Computed values

With DFT-r2SCAN, we obtain for MnFeB3 (Cmcm) an rms displacement of Mn along the a axis at 298 K of 0.060 Å, a root-mean-square displacement of manganese atoms along b at 298 K of 0.059 Å, an rms thermal displacement of Mn atoms parallel to c at 298 K of 0.057 Å, an rms displacement of Fe along the a axis at 298 K of 0.058 Å, a root-mean-square displacement of iron atoms along b at 298 K of 0.051 Å and an rms thermal displacement of Fe atoms parallel to c at 298 K of 0.062 Å.
With DFT-r2SCAN, we obtain for Nd2MgCu2 (P4/mbm) an rms thermal displacement of Nd atoms parallel to c at 298 K of 0.103 Å, a square root of the mean-square displacement (MSD) of Nd along an axis normal to c at 298 K of 0.117 Å, an rms thermal displacement of Mg atoms parallel to c at 298 K of 0.139 Å, a square root of the mean-square displacement (MSD) of Mg along an axis normal to c at 298 K of 0.122 Å, an rms thermal displacement of Cu atoms parallel to c at 298 K of 0.121 Å and a square root of the mean-square displacement (MSD) of Cu along an axis normal to c at 298 K of 0.120 Å.
Calculations on CuMgRhF₆ (#102) with DFT-r2SCAN yield an rms thermal displacement of Cu atoms parallel to c at 298 K of 0.090 Å, a square root of the mean-square displacement (MSD) of Cu along an axis normal to c at 298 K of 0.111 Å, an rms thermal displacement of Mg atoms parallel to c at 298 K of 0.084 Å, a square root of the mean-square displacement (MSD) of Mg along an axis normal to c at 298 K of 0.092 Å, an rms thermal displacement of Rh atoms parallel to c at 298 K of 0.073 Å and a square root of the mean-square displacement (MSD) of Rh along an axis normal to c at 298 K of 0.078 Å.
Calculations on YNi₄As₂ (#136) with DFT-r2SCAN yield an rms thermal displacement of Y atoms parallel to c at 298 K of 0.069 Å, a square root of the mean-square displacement (MSD) of Y along an axis normal to c at 298 K of 0.071 Å, an rms thermal displacement of Ni atoms parallel to c at 298 K of 0.077 Å, a square root of the mean-square displacement (MSD) of Ni along an axis normal to c at 298 K of 0.081 Å, an rms thermal displacement of As atoms parallel to c at 298 K of 0.063 Å and a square root of the mean-square displacement (MSD) of As along an axis normal to c at 298 K of 0.072 Å.
Calculations on AgCrSnSe₄ (#74) with DFT-r2SCAN yield an rms displacement of Ag along the a axis at 298 K of 0.140 Å, a root-mean-square displacement of silver atoms along b at 298 K of 0.117 Å, an rms thermal displacement of Ag atoms parallel to c at 298 K of 0.129 Å, an rms displacement of Cr along the a axis at 298 K of 0.089 Å, a root-mean-square displacement of chromium atoms along b at 298 K of 0.090 Å and an rms thermal displacement of Cr atoms parallel to c at 298 K of 0.090 Å.
With DFT-r2SCAN, we obtain for Sr10(PO4)6S (P-3) an rms thermal displacement of S atoms parallel to c at 298 K of 0.115 Å and a square root of the mean-square displacement (MSD) of S along an axis normal to c at 298 K of 0.088 Å.
With DFT-r2SCAN, we obtain for Sr6(BP4O16)(PO4) (I-4c2) an rms thermal displacement of Sr atoms parallel to c at 298 K of 0.086 Å, a square root of the mean-square displacement (MSD) of Sr along an axis normal to c at 298 K of 0.100 Å, an rms thermal displacement of B atoms parallel to c at 298 K of 0.082 Å, a square root of the mean-square displacement (MSD) of B along an axis normal to c at 298 K of 0.079 Å, an rms thermal displacement of P atoms parallel to c at 298 K of 0.078 Å and a square root of the mean-square displacement (MSD) of P along an axis normal to c at 298 K of 0.082 Å.
With DFT-r2SCAN, we obtain for α-Cu₃V₂O₈ an rms displacement of Cu along the a axis at 298 K of 0.104 Å, a root-mean-square displacement of copper atoms along b at 298 K of 0.136 Å, an rms thermal displacement of Cu atoms parallel to c at 298 K of 0.086 Å, an rms displacement of V along the a axis at 298 K of 0.079 Å, a root-mean-square displacement of vanadium atoms along b at 298 K of 0.104 Å and an rms thermal displacement of V atoms parallel to c at 298 K of 0.078 Å.
Calculations on La₂CoIrO₆ (#14) with r²SCAN+U yield an rms displacement of Ir along the a axis at 298 K of 0.058 Å, a root-mean-square displacement of iridium atoms along b at 298 K of 0.058 Å, an rms thermal displacement of Ir atoms parallel to c at 298 K of 0.058 Å, an rms displacement of O along the a axis at 298 K of 0.086 Å, a root-mean-square displacement of oxygen atoms along b at 298 K of 0.090 Å and an rms thermal displacement of O atoms parallel to c at 298 K of 0.085 Å.
Calculations on Nb₂CS MAX phase with DFT-r2SCAN yield an rms thermal displacement of Nb atoms parallel to c at 298 K of 0.059 Å, a square root of the mean-square displacement (MSD) of Nb along an axis normal to c at 298 K of 0.069 Å, an rms thermal displacement of C atoms parallel to c at 298 K of 0.082 Å, a square root of the mean-square displacement (MSD) of C along an axis normal to c at 298 K of 0.074 Å, an rms thermal displacement of S atoms parallel to c at 298 K of 0.064 Å and a square root of the mean-square displacement (MSD) of S along an axis normal to c at 298 K of 0.064 Å.
Calculations on 4H-ZnS (#186) with DFT-r2SCAN yield an rms thermal displacement of Zn atoms parallel to c at 298 K of 0.102 Å, a square root of the mean-square displacement (MSD) of Zn along an axis normal to c at 298 K of 0.102 Å, an rms thermal displacement of S atoms parallel to c at 298 K of 0.089 Å and a square root of the mean-square displacement (MSD) of S along an axis normal to c at 298 K of 0.090 Å.
With r²SCAN+U, we obtain for Ca2AlCrO5 (Ima2) an rms displacement of Ca along the a axis at 298 K of 0.071 Å, a root-mean-square displacement of calcium atoms along b at 298 K of 0.074 Å, an rms thermal displacement of Ca atoms parallel to c at 298 K of 0.089 Å, an rms displacement of Al along the a axis at 298 K of 0.058 Å, a root-mean-square displacement of aluminum atoms along b at 298 K of 0.063 Å and an rms thermal displacement of Al atoms parallel to c at 298 K of 0.065 Å.
With DFT-r2SCAN, we obtain for tetragonal KHF₂ an rms thermal displacement of K atoms parallel to c at 298 K of 0.128 Å, a square root of the mean-square displacement (MSD) of K along an axis normal to c at 298 K of 0.140 Å, an rms thermal displacement of H atoms parallel to c at 298 K of 0.175 Å, a square root of the mean-square displacement (MSD) of H along an axis normal to c at 298 K of 0.163 Å, an rms thermal displacement of F atoms parallel to c at 298 K of 0.176 Å and a square root of the mean-square displacement (MSD) of F along an axis normal to c at 298 K of 0.137 Å.
Calculations on Cu₂CdSnTe₃Se (#8) with r²SCAN+rVV10 yield an rms displacement of Se along the a axis at 298 K of 0.115 Å, a root-mean-square displacement of selenium atoms along b at 298 K of 0.117 Å and an rms thermal displacement of Se atoms parallel to c at 298 K of 0.114 Å.
Calculations on FeSn2(CN)6 (P-3) with r²SCAN+rVV10 yield an rms thermal displacement of N atoms parallel to c at 298 K of 0.152 Å and a square root of the mean-square displacement (MSD) of N along an axis normal to c at 298 K of 0.141 Å.
With DFT-r2SCAN, we obtain for Cu₃TaTeSe₂S (#8) an rms displacement of S along the a axis at 298 K of 0.095 Å, a root-mean-square displacement of sulfur atoms along b at 298 K of 0.104 Å and an rms thermal displacement of S atoms parallel to c at 298 K of 0.100 Å.